Calculated properties

ordered In₀.₂₅Ga₀.₅Al₀.₂₅As₀.₅P₀.₅ (space group Pm, No. 6), 2/2 superlattice
functional: PBEsol
hole eff. mass (directional harmonic avg.): 0.153 mₑ